{"compound": "ordered Hf0.5Zr0.5O2", "space_group": "Cmmm, no. 65", "system": "Mn interstitial, with the pure elements as reservoirs", "method": "r2SCAN with HSE06 band edges", "remark": "a lower state may be missing; not checked against measurements", "formation energy ΔEf with the Fermi level at the center of the bandgap [eV]": 0.02, "preferred defect charge q with the electron chemical potential at mid-gap [e]": 3}
{"compound": "ordered AlSb0.5As0.5", "space_group": "P-4m2, no. 115", "system": "Bi at the Al position, an ordered alloy, with the pure elements as reservoirs", "method": "rev-vdW-DF2 with HSE06 band edges", "remark": "not checked against measurements", "formation energy ΔEf with the Fermi level at the center of the bandgap [eV]": 1.95, "preferred defect charge q with the electron chemical potential at mid-gap [e]": 0.00}